Calculated properties

| Formula | Space group | System | Functional | Lattice parameter a [Å] | Cell length b [Å] | Unit-cell parameter c [Å] | Doped-site bond distance d_avg, averaged over the 6 nearest neighbours [Å] | Volume change per atom [%] |
|---|---|---|---|---|---|---|---|---|
| PbCdSn2Se4 | Pm, no. 6 | Sb_Sn center (site 2 of 2), 1 out of 8 | rVV10 | 4.331 | 4.300 | 12.07 | 2.994 | -0.259 |